DFT results

| Compound | Space group | System | Theory | Result |
|---|---|---|---|---|
| β-GaS | P63/mmc | Ru substituting for S, 1 in 16 | r2SCAN+rVV10 | length of lattice vector a 3.571 angstrom; cell length c 15.02 angstrom; average bond length at the dopant site (3 nearest neighbors) 2.517 angstrom; volumetric strain based on volume per atom -3.665 % |
| orthorhombic GeSi$_{11}$ | #21 | - | r2SCAN meta-GGA | length of lattice vector a 5.460 angstrom; unit cell dimension b 16.38 angstrom; cell length c 5.460 angstrom |
| monoclinic CaSr$_{2}$P$_{4}$ | #9 | - | r2SCAN meta-GGA | length of lattice vector a 5.653 angstrom; unit cell dimension b 17.38 angstrom; cell length c 7.670 angstrom |
| AlB2-type YB2 | P6/mmm | Re substituting for Y, 1 in 18 | DFT (PBEsol) | length of lattice vector a 3.249 angstrom; cell length c 3.784 angstrom; average bond length at the dopant site (12 nearest neighbors) 2.591 angstrom; volumetric strain based on volume per atom -2.518 % |